Q: What does r2SCAN meta-GGA give for Sr3Ti4P2O6 in P4/mbm?
A: The volume is 14 Å³/atom.

Task: estimate the r2SCAN meta-GGA result for Hf2BeSi in Pmn21.
Answer: volume 16 Å³/atom

Q: What does r2SCAN meta-GGA give for cubic Sc3BSb in Pm-3m?
A: The volume is 20 Å³/atom.

Q: What does r2SCAN meta-GGA give for LiMgPtSb in F-43m?
A: The volume is 17 Å³/atom.